Formula  Symmetry  System  Method  Remark  Result  experimental value
orthorhombic ordered Ge0.5Si0.5O2  Cmmm, #65  (100)-oriented surface, thickness t = 6.1 Å  rSCAN  -  electron affinity (EA) 4.98 eV  -
white tin (Sn)  -  (100)-oriented surface, thickness t = 8.9 Å  PET-OMat-S (machine-learned potential)  -  surface energy 0.36 J/m²  Sn (I41/amd): mean surface energy = 0.69 J/m²
trigonal TiSTe  P3m1, #156  two-dimensional crystal, layer count 3  GGA-PBE  -  electronic DOS in a window of about ±0.2 eV centered on the Fermi energy 0.418 states/eV per atom  -
hexagonal Laves phase ScRu2  -  Ti substitutional on Sc, doped with 25% titanium  GGA-PBE  doubtful: the average over energy may be far from the value at the Fermi level itself, and can even change the other way  electronic DOS in a window of about ±0.4 eV centered on the Fermi energy 1.078 states/eV per atom  -